Calculated properties

compound & symmetry & system & functional & remark & result \\
\hline
V$_{2}$Ta Laves phase & Fd$\bar{3}$m, #227 & gallium substituting for vanadium (Ga$_{V}$), sublattice concentration 1/16 & r2SCAN+SOC & - & density of states N(E) averaged over approximately E$_{F}$ ± 0.4 eV 0.925 states/eV per atom \\
tetragonal Ni$_{7}$Fe$_{5}$Mn$_{2}$ & P4/mmm, #123 & - & LDA & - & density of states N(E) averaged over approximately E$_{F}$ ± 0.4 eV 1.217 states/eV per atom; near-E$_{F}$ spin polarization -3.17 %; highest spin magnetic moment among all atomic sites 2.404 μ_B \\
orthorhombic Sn$_{4}$As$_{3}$S & Cmmm, #65 & neutral tin on the arsenic site (Sn$_{As}$) (site 1 of 2), supercell of 32 atoms & LDA & - & density of states N(E) averaged over approximately E$_{F}$ ± 0.4 eV 0.423 states/eV per atom \\
orthorhombic Pd$_{7}$Mo & Fmmm, #69 & - & r2SCAN+SOC & - & density of states N(E) averaged over approximately E$_{F}$ ± 0.4 eV 0.928 states/eV per atom \\
orthorhombic CrHfSi & Pnma, #62 & - & GGA-PBEsol & - & density of states N(E) averaged over approximately E$_{F}$ ± 0.4 eV 0.696 states/eV per atom \\
tetragonal AlY$_{2}$MgN & P4/mmm, #123 & carbon substituting for nitrogen (C$_{N}$), sublattice concentration 1/8 & GGA-PBEsol & - & density of states N(E) averaged over approximately E$_{F}$ ± 0.4 eV 0.330 states/eV per atom \\
cubic CoUPbBaO$_{6}$ & F$\bar{4}$3m, #216 & - & PBEsol+SOC & doubtful & density of states N(E) averaged over approximately E$_{F}$ ± 0.4 eV 0.570 states/eV per atom \\
cubic SnFe$_{3}$ & Fm$\bar{3}$m, #225 & zinc substituting for iron (Zn$_{Fe}$) (next to 4 Fe and 4 Sn), Zn doping level: 16.7% & r²SCAN & - & density of states N(E) averaged over approximately E$_{F}$ ± 0.4 eV 0.558 states/eV per atom; near-E$_{F}$ spin polarization -48.10 %; total magnetic moment per cell 13.14 μ_B; highest spin magnetic moment among all atomic sites 2.763 μ_B \\